Calculated properties

According to r2SCAN, V6Ga5 (P6_3/mmc) has a states at the Fermi level per eV per atom of its element (V 3d) of 0.83, a states at the Fermi level per eV per atom of its element (Ga 4s) of 0.007 and a states at the Fermi level per eV per atom of its element (Ga 4p) of 0.12. At the r2SCAN+rVV10 level, Bi9Sb (Cm) shows a states at the Fermi level per eV per atom of its element (Bi 6s) of 0.008, a states at the Fermi level per eV per atom of its element (Bi 6p) of 0.052, a states at the Fermi level per eV per atom of its element (Sb 5s) of 0.009 and a states at the Fermi level per eV per atom of its element (Sb 5p) of 0.054.